Relaxed structures from a DFT study of the aqueous cleavage of the Si-O bond of SiF3-OB(OH)2 (a cluster model of borosilicate glass) by water (helped by H3PO4); 3 further explicit waters

They can include metastable forms and fragments. Learned potentials proposed many of the starting structures.

An intermediate (1 B, 3 F, 13 H, 11 O, 1 P and 1 Si atoms, singlet), relaxed in B3LYP-D4 in a continuum of water:
30
pbc="F F F"
O -0.549 2.201 1.638
B -0.206 0.901 2.001
O -0.675 0.433 3.206
O 0.548 0.2 1.131
Si 1.413 -1.299 1.174
F 2.164 -2.798 1.051
F 2.673 -0.673 2.077
F 0.557 -1.844 2.544
O -0.537 2.456 -1.011
O 3.004 -0.598 -2.65
P 1.773 -0.262 -1.715
O 1.748 1.307 -1.686
O 0.478 -0.846 -2.216
O 2.209 -0.855 -0.378
O -0.028 -2.099 0.15
O -2.518 -1.044 0.415
O -1.747 0.301 -1.714
H -1.137 2.647 2.266
H -0.378 -0.488 3.33
H -0.575 2.515 -0.019
H -0.887 -0.199 -1.975
H 2.937 -0.249 -3.557
H -0.754 3.332 -1.367
H 0.886 1.757 -1.426
H 0.051 -1.902 -0.815
H -3.26 -1.654 0.27
H -0.931 -1.764 0.39
H -2.107 -0.162 -0.892
H -2.748 -0.536 1.211
H -1.405 1.22 -1.433

An intermediate (1 B, 3 F, 13 H, 11 O, 1 P and 1 Si atoms, singlet), relaxed in B3LYP-D4 in a continuum of water:
30
pbc="F F F"
O -1.93 -2.662 0.1
B -2.294 -1.949 1.247
O -3.033 -2.658 2.172
O -1.954 -0.669 1.445
Si -1.229 0.66 0.635
F -2 0.378 -0.834
F -0.264 1.06 1.969
F -2.418 1.735 1.122
O -0.151 1.598 -2.945
O 1.416 -0.31 -2.152
P 0.942 -1.133 -0.925
O 2.238 -1.672 -0.244
O 0.121 -2.344 -1.451
O 0.169 -0.346 0.088
O -0.363 2.108 -0.252
O 2.219 2.368 0.2
O 2.47 0.043 1.749
H -2.263 -3.574 0.102
H -3.274 -2.117 2.939
H -0.955 1.322 -3.415
H 2.986 -0.08 2.561
H 0.782 0.396 -2.52
H 2.481 -1.107 0.56
H 0.28 2.252 -3.52
H 0.611 2.234 -0.022
H -0.692 -2.536 -0.869
H -0.39 2.024 -1.237
H 2.467 3.166 0.691
H 1.545 0.198 2.029
H 2.484 1.617 0.776
